Simulation summary

formula & system & functional & remark & quadrupole coupling C_Q of ⁷¹Ga [MHz] \\
\hline
amorphous InGaZnO4 of low density (4.75 g/cm³) & Ga atom (bonded to 4 O; 3.83 Å from the defect) at an O vacancy holding one H (charge -1; as H on metal; the missing O was bonded to 2 In and 1 Ga; nearest metals Ga at 1.8 Å, In at 2.2 Å, Zn at 2.7 Å, Ga at 3.0 Å and In at 3.2 Å) & LAK on r2SCAN geometries & such values missed their lab check; a learned potential made the glass; it may ionize in a larger cell; metals trap two of the electrons, and in HSE06 such forms are almost never as stable as charge +1 & -10.2 \\